Simulation summary

Formula, Symmetry, Functional, 450 nm reflectance [%], 550 nm reflectance [%], 633 nm reflectance [%], 650 nm reflectance [%]
Ag2MnPt5, I4/mmm, r2SCAN meta-GGA, 63, 62, 66, 67
Y3Au2Al9, Immm, r2SCAN meta-GGA, 59, 61, 57, 57